Computed values

At the r2SCAN meta-GGA level, HgAg2OCl2 (Cmc21) shows a formation energy per atom of -0.53 eV atom⁻¹.
At the r2SCAN+rVV10 level, C6H14CuN2O6 (P21) shows a formation energy per atom of -0.58 eV atom⁻¹.